Computed values

- GePbSi2Ti4 (Pmmm), SL with (m, n) = (1, 1): DFT-PBE (remark: doubtful: the cell's symmetry or starting geometry may have kept it from a lower structure) electronic density of states near the Fermi level (within about 0.4 eV) 0.729 states/eV per atom
- Ag (Fm-3m): DFT-PBEsol (remark: doubtful) electronic density of states near the Fermi level (within about 0.4 eV) 0.261 states/eV per atom
- GeMoSiTi (P-6m2), SL with (m, n) = (2, 2): DFT (LDA) electronic density of states near the Fermi level (within about 0.4 eV) 0.640 states/eV per atom
- ordered TiSi0.5Ge0.5 (Pmmm): PBEsol+SOC electronic density of states near the Fermi level (within about 0.4 eV) 0.667 states/eV per atom
- Nb2Re4TaTi (P2_1/m), SL with (m, n) = (2, 2): DFT (LDA) electronic density of states near the Fermi level (within about 0.4 eV) 0.586 states/eV per atom
- WMoP2SbAs (Cm), 1 + 1 superlattice: DFT-r2SCAN electronic density of states near the Fermi level (within about 0.4 eV) 0.393 states/eV per atom
- CNTa2 (P-62m), SL with (m, n) = (2, 2): DFT-PBE electronic density of states near the Fermi level (within about 0.4 eV) 0.311 states/eV per atom
- CMoNTi2W (Imm2), SL with (m, n) = (1, 1): revTPSS electronic density of states near the Fermi level (within about 0.4 eV) 0.688 states/eV per atom
- Ag2AlCu (P4/mmm): DFT-PBEsol electronic density of states near the Fermi level (within about 0.4 eV) 0.284 states/eV per atom
- Al4CoCu2Ni (P4/mmm), SL with (m, n) = (1, 1): PW91 electronic density of states near the Fermi level (within about 0.4 eV) 0.313 states/eV per atom, spin polarisation of the electronic states near the Fermi level -1.27 %, largest on-site spin moment 0.494 μ_B
- CHf4N (I-4m2): DFT-r2SCAN electronic density of states near the Fermi level (within about 0.4 eV) 0.390 states/eV per atom
- InSc2 (P6_3/mmc): vdW-DF2 (remark: doubtful) electronic density of states near the Fermi level (within about 0.4 eV) 1.188 states/eV per atom
- Al2As2GaN2Sb (P3m1), SL with (m, n) = (1, 1): MS2 electronic density of states near the Fermi level (within about 0.4 eV) 0.126 states/eV per atom
- Pd2SiGe (P21/c), 2 + 2 superlattice: DFT-PBEsol electronic density of states near the Fermi level (within about 0.4 eV) 0.306 states/eV per atom
- CoCu4IrNi2 (Pc), SL with (m, n) = (2, 2): DFT-PBE electronic density of states near the Fermi level (within about 0.4 eV) 0.938 states/eV per atom, spin polarisation of the electronic states near the Fermi level -41.55 %, largest on-site spin moment 1.527 μ_B
- MoNbSi4TiV (Pmm2), SL with (m, n) = (1, 1): DFT-PBE electronic density of states near the Fermi level (within about 0.4 eV) 0.570 states/eV per atom